r²SCAN+rVV10 predicts that 2H-stacked MoS2 (P63/mmc) in which iodine substitutes for 1% of the sulfur atoms (impurity density 3.7×10²⁰ cm⁻³) (bulk layered crystal, periodic array of neutral dopants, at the undoped r2SCAN+rVV10 lattice, site symmetry 3m) (remark: not checked against measurements) has an average first-shell distance around iodine of 2.757 angstrom, a distance of I from the ideal lattice position of 0.44 angstrom, a net magnetisation per impurity atom of 0.86 μB and an average bond length of the replaced host atom before doping of 2.405 angstrom.